First-principles data

amorphous HfO2 surface bearing 6.7 OH groups per nm², dichlorobis(cyclopentadienyl)hafnium adsorbed on a full inhibitor layer of aniline (bound by aniline + OH* → C6H6N* + H2O; 4.2 per nm²), less one molecule per cell,, 1.19 nm² surface unit cell / rev-vdW-DF2//r2SCAN+rVV10 (remark: not checked against measurements; one patch of a glass that a learned potential made) / molecular adsorption energy (negative if bound): -0.77 eV
amorphous TiO2 surface bearing 4.1 OH groups per nm², tricarbonyl(trimethylenemethane)ruthenium adsorbed, 1.46 nm² surface unit cell / HSE06-D3(BJ)//r2SCAN+rVV10 (remark: not checked against measurements; one patch of a glass that a learned potential made) / molecular adsorption energy (negative if bound): -1.03 eV
β-Si3N4(0001) with 6.0 OH and 6.0 NH per nm², MoO2Cl2 adsorbed on a full inhibitor layer of bis(dimethylamino)dimethylsilane (bound by SiMe2(NMe2)2 + H* → SiC4H12N* + C2H7N; 2.0 per nm²), less one molecule per cell,, 1.50 nm² cell / HSE06-D3(BJ)//r2SCAN+rVV10 (remark: not checked against measurements; the slab has a lower form) / molecular adsorption energy (negative if bound): -1.04 eV
amorphous SiO2 surface bearing 4.1 OH groups per nm², (cyclopentadienyl)tris(dimethylamido)hafnium adsorbed on a full inhibitor layer of HCOOH (bound by HCOOH + OH* → CHO2* + H2O; 4.1 per nm²), less one molecule per cell,, 1.45 nm² surface unit cell / ωB97M-V//r2SCAN+rVV10 (remark: not checked against measurements; one patch of a glass that a learned potential made; the slab has a lower form) / molecular adsorption energy (negative if bound): -1.16 eV